First-principles data

Within PBEsol+DMFT, Cu3MnSe2S2 (Cmm2) is found to have a max. long-lived d moment (PM state) of 2.248 μ_B and a max. d-shell μ_inst of 2.746 μ_B.